Crystal & System & Theory & Remark & Minimum O–In bond length [Å] & O-In bond length (max) [Å] & Surface–adsorbate O–Sn bond length [Å] \\
\hline
hydroxylated bixbyite In₂O₃(111) substrate with 3.4 × 10¹⁴ bridging OH groups/cm² & surface O atom (bonded to 3 In, and to Sn of the adsorbate; 0.6 Å below the adsorbate-free surface's top heavy atom) beside the adsorbed product of the step O-Sn(NMe2)3* + H2O → O-Sn(NMe2)2(OH)* + HNMe2 (earlier: Sn(NMe2)4 binds at O-H and loses NMe2 as HNMe2), adsorbate coverage of 0.56 per nm² & r2SCAN+rVV10 & the product may have lower forms & 2.12 & 2.33 & 2.18 \\